## alpha-P4S4
r2SCAN+rVV10 results
lattice energy: 108.7 kJ mol⁻¹